First-principles data

Formula, Symmetry, System, Functional, Theoretical Eg (direct) [eV], expt.
tetragonal BiOI, #129, -0.8% biaxial strain in the (001) plane, PBE+D3(BJ), 1.952, "unstrained BiOI (P4/nmm): smallest direct gap 1.94 eV (298 K, optical absorption)"
monoclinic Rb2LaLuS4, #12, -, PBEsol, 2.389, -
orthorhombic Ba2Hf2O5S, #47, -, PBE, 2.394, -
tetragonal AsF5, #87, -, HSE06@PBE, 6.128, -